V4C2P in Cmcm | r2SCAN | formation energy -0.72 eV per atom
rock-salt neptunium monoantimonide | r2SCAN+rVV10 | formation energy -0.88 eV per atom
AuIn2Te in Pmn21 | r2SCAN+rVV10 | formation energy -0.24 eV per atom
rhombohedral Cr2GeN in R-3m | r2SCAN | formation energy -0.35 eV per atom